Crystal; Space group; System; Theory; Remark; Result
AlCu2Co(010); C2/m, No. 12; 8.1 Å thick layer; HSE06; -; "density of states within about 0.2 eV of the Fermi level 0.271 states/eV per atom; spin polarisation near the Fermi level 1.16 %; largest spin moment on one atom 1.956 μB"
Sn4Au2Pd(010); C2/m, No. 12; 6.3 Å thick layer; r2SCAN; -; density of states within about 0.2 eV of the Fermi level 0.412 states/eV per atom
ZnAgNiLa2(001); P21/m, No. 11; 13.8 Å thick layer; HSE06; -; density of states within about 0.2 eV of the Fermi level 0.620 states/eV per atom
Sn2VSe6; R-3, No. 148; ultrathin sheet, 2-layer; HSE06+D3(BJ); "not the ground state; doubtful"; density of states within about 0.2 eV of the Fermi level 0.215 states/eV per atom
YCuSb2; P4/nmm; (100) surface, 6.4 Å film; r2SCAN; -; density of states within about 0.2 eV of the Fermi level 0.470 states/eV per atom
IrRu3(11-20); P-6m2, No. 187; 6.7 Å thick layer; r2SCAN; -; density of states within about 0.2 eV of the Fermi level 1.224 states/eV per atom
SmOF(0001); R-3m, No. 166; 12.8 Å thick layer; r²SCAN+SOC; -; "density of states within about 0.2 eV of the Fermi level 0.895 states/eV per atom; largest spin moment on one atom 4.816 μB; largest orbital moment on one atom, in size 0.705 μB"
Au3Pd3Mg(10-10); P63/m, No. 176; 12.8 Å thick layer; HSE06; -; density of states within about 0.2 eV of the Fermi level 0.196 states/eV per atom
Al3NiCoRh(11-20); P3m1, No. 156; 6.1 Å thick layer; HSE06; -; "density of states within about 0.2 eV of the Fermi level 0.323 states/eV per atom; spin polarisation near the Fermi level 5.58 %; largest spin moment on one atom 1.677 μB"
Hf2NbAl; Cmcm; (010) surface, 9.9 Å film; PBEsol; -; density of states within about 0.2 eV of the Fermi level 1.108 states/eV per atom
MgLa2Zn; P4/mmm; (110) surface, 5.3 Å film; PBEsol; -; density of states within about 0.2 eV of the Fermi level 0.978 states/eV per atom
VYGe(100); P4/nmm, No. 129; 9.6 Å thick layer; r2SCAN; doubtful; "density of states within about 0.2 eV of the Fermi level 0.667 states/eV per atom; spin polarisation near the Fermi level 0.25 %; largest spin moment on one atom 1.802 μB"